First-principles data

Task: estimate the rVV10 result for ZrSnS<sub>2</sub>Se<sub>2</sub> (Cc, monoclinic) (remark: doubtful: it includes the strain energy of another functional's geometry).
Answer: formation energy -0.87 eV/atom

Q: What does GGA-PBEsol give for LaYOs<sub>4</sub> (Pmma, orthorhombic) ((2+2) SL)?
A: The formation energy is -0.10 eV/atom.

Task: estimate the SevenNet-0 (machine-learned potential) result for Hg5ZnSeSTe4 (P3m1) (2 + 2 superlattice).
Answer: formation energy -0.23 eV/atom

Task: estimate the PET-OMAD-S (machine-learned potential) result for YPtSiGe (Amm2, orthorhombic) ((1+1) SL).
Answer: formation energy -0.94 eV/atom

Task: estimate the r²SCAN result for Nb2WAl (P4/mmm).
Answer: formation energy -0.15 eV/atom

Q: What does GGA-PBEsol give for Nb<sub>2</sub>Ta<sub>2</sub>Co<sub>6</sub>AgIr (R3m, rhombohedral) ((1+1) SL)?
A: The formation energy is -0.10 eV/atom.

Q: What does r²SCAN-L give for Cr<sub>3</sub>Sn (Pm-3n, cubic) (remark: doubtful: it includes the strain energy of another functional's geometry)?
A: The formation energy is 0.35 eV/atom.

Q: What does GGA-PBEsol give for Sr4Ag4AsPBi2 (P3m1) (2 + 2 superlattice)?
A: The formation energy is -0.65 eV/atom.